Sr2ZnZrS5 [Cmc21]
functional: r²SCAN
E(VB) − E(VB−1): 0.02 eV

Rb2Nb3O5Cl7 [C2/c]
functional: r²SCAN
C44: 22.7 GPa
C55: 12.7 GPa
C66: 12.4 GPa
C15: 2.1 GPa
C25: -13.0 GPa
C35: -17.0 GPa

Fr2MnFe(CN)6 [Fm-3m]
functional: r²SCAN
average net Bader charge per Fr atom: 0.92 e
average net Bader charge per Mn atom: 1.60 e
average net Bader charge per Fe atom: 1.04 e
average net Bader charge per C atom: 0.81 e
average net Bader charge per N atom: -1.56 e

Cs2NpF8 [I4/mmm]
functional: r2SCAN+U
Np–F nearest-neighbor distance: 2.12 angstrom
Cs–F nearest-neighbor distance: 3.05 angstrom

calcium indium sulfide (CaIn2S4) [Cmcm]
functional: HSE
theoretical VBM–CBM gap: 1.69 eV
expt.: CaIn2S4 (Fd-3m): band gap 1.98 eV

Hf10VSnSb4 [I422], 121Sb Mössbauer spectrum
functional: r²SCAN
antimony isomer shift referenced to InSb: 2.38 mm/s
e²qQ for Sb: -6.13 mm/s
principal component of the electric field gradient at the antimony site: 14.0 ×10²¹ V/m²
ηQ(Sb): 0.67

Sc5RhPt2 [Pbam]
functional: r²SCAN
per-atom electron population of the occupied Sc(3d) states: 1.8
centre of gravity of the occupied Sc 3d states with respect to the Fermi energy: -2.12 eV
per-atom electron population of the occupied Rh(4d) states: 8.5
centre of gravity of the occupied Rh 4d states with respect to the Fermi energy: -2.92 eV
per-atom electron population of the occupied Pt(5d) states: 9.0
centre of gravity of the occupied Pt 5d states with respect to the Fermi energy: -3.71 eV

HfRhAs [Pnma]
functional: r²SCAN
per-atom electron population of the occupied As(4p) states: 3.6
centre of gravity of the occupied As 4p states with respect to the Fermi energy: -5.02 eV

LaFe2In [Pmma]
functional: r2SCAN + SOC
μ₀M_spin: 0.62 T

SrAlB3O7 [Cmme]
functional: r²SCAN
r2SCAN band gap without spin-orbit coupling: 6.20 eV

Sr2DySbO6 [P21/c]
functional: r²SCAN
C44: 79.4 GPa
C55: 71.6 GPa
C66: 92.2 GPa
C15: -0.9 GPa
C25: 5.5 GPa
C35: -6.6 GPa

RhGeSe [P21]
functional: r²SCAN
electron DOS mass mde: 1.2 m_0
effective density of states at the conduction band edge at 300 K: 3.4e+19 per cm³
CB1–CB2 separation: 0.31 eV
hole effective mass mp*: 0.58 m_0
valence band DOS mass: 1.2 m_0
hole effective density of states (Nv) at 300 K: 3.4e+19 per cm³

Na4Y3PuSe8 [R-3m]
functional: r2SCAN+rVV10
average net Bader charge per Na atom: 0.86 e
average net Bader charge per Y atom: 1.97 e
average net Bader charge per Pu atom: 1.73 e
average net Bader charge per Se atom: -1.38 e

Y4Cu3Ga [R-3m]
functional: r²SCAN
wavelength of the reflectance dip: 500 nm
dip reflectance: 39 %

NaCr3S5 [C2/m]
functional: HSE
theoretical direct gap Eg^dir: 2.32 eV

C3H4BN2Cl3 [P-1]
functional: r2SCAN+rVV10
average net Bader charge per C atom: 0.64 e
average net Bader charge per H atom: 0.25 e
average net Bader charge per B atom: 2.13 e
average net Bader charge per N atom: -1.45 e
average net Bader charge per Cl atom: -0.72 e

YScIr [Pnma]
functional: r²SCAN
remark: metallic, and in good metals electrons carry most of the heat
Pugh ratio (K/G): 4.99
longitudinal sound velocity vL: 3.82 km/s
vt: 1.52 km/s
average speed of sound: 1.72 km/s
TD: 183 K
minimum lattice thermal conductivity κ_min: 0.49 W m-1 K-1

La2PtCuSn4 [Amm2]
functional: r²SCAN
Cu–Sn nearest-neighbor distance: 2.51 angstrom
Pt–Sn nearest-neighbor distance: 2.60 angstrom
La–Sn nearest-neighbor distance: 3.44 angstrom

MoCr2Ni9 [P4/mmm]
functional: r²SCAN
ΔHf: 0.02 eV per atom

Na2MnTiS4 [P2/m]
functional: r²SCAN
per-atom electron population of the occupied Mn(3d) states: 5.3
centre of gravity of the occupied Mn 3d states with respect to the Fermi energy: -3.12 eV
per-atom electron population of the occupied Ti(3d) states: 2.5
centre of gravity of the occupied Ti 3d states with respect to the Fermi energy: -3.43 eV
per-atom electron population of the occupied S(3p) states: 5.0
centre of gravity of the occupied S 3p states with respect to the Fermi energy: -3.30 eV

Sr3Al2ZrO8 [P-3m1]
functional: r2SCAN shifted to the HSE06 gap
no(589 nm): 1.84
refractive index at 589 nm for light polarized along c: 1.88

CaZnBi [C2/m]
functional: r2SCAN+rVV10
DOS at EF with SOC: 0.05 per eV per atom

C20H14F4N4O2 [P-1]
functional: r2SCAN + SOC
valence-band spin splitting: 0.00 meV
valence-band linear Rashba/Dresselhaus spin-splitting coefficient: 0.00 eV Å
conduction band spin-splitting energy: 0.00 meV
spin-splitting strength α in the conduction band: 0.00 eV Å

Zr6GaC4 [Cmcm]
functional: r²SCAN
C44: 106 GPa
C55: 134 GPa
C66: 150 GPa